Cd3S2Te [P3m1] ((0001) biaxial strain, ε = -1%) was studied in DFT-PBE, where its calculated energy band gap equals 0.00 eV. Within LAK, Ti4LaCa2LiO12 [I4/mmm] (pressurized to 16 GPa) is found to have a calculated energy band gap of 2.83 eV. Zn3Mg2O5 [Imm2] ((010) biaxial strain, ε = -3%) was studied in DFT-r2SCAN, where its calculated energy band gap equals 1.95 eV. In experiments on Zn0.6Mg0.4O (alloy, wurtzite, P63mc), the optical gap is 4.35 eV (film, 298 K, direct-gap plot, excitonic edge, barrier layer, optical transmittance). Al8Cu2PtIr [C222] was studied in DFT-r2SCAN, where its calculated energy band gap equals 0.00 eV. Within WC, TiZrSr2O6 [P4mm] is found to have a calculated energy band gap of 2.02 eV. Ge2BiSbTe5 [P1] (P1 atomic arrangement with 33% mixed pairs) was studied in rVV10 (remark: doubtful: the k-points may have missed a band edge, or a crossing of bands), where its calculated energy band gap equals 0.15 eV. Ge3Si3N8 [C2] (shear strain of +4.5% between the [010] and [001] directions) was studied in DFT-PBE, where its calculated energy band gap equals 3.03 eV. Within DFT-PBE, Al3Ni2Co [C2/m] is found to have a calculated energy band gap of 0.00 eV. InAlO3 [P63/mmc] was studied in DFT-HSE06, where its calculated energy band gap equals 3.77 eV. Within DFT (LDA), V2Se5 [Pbam] (at 3 GPa) is found to have a calculated energy band gap of 0.00 eV. NiScP [Pnma] was studied in DFT-r2SCAN, where its calculated energy band gap equals 0.00 eV. AlAsO4 (aluminium arsenate) [I-4] was studied in HSE06@PBE, where its calculated energy band gap equals 6.38 eV.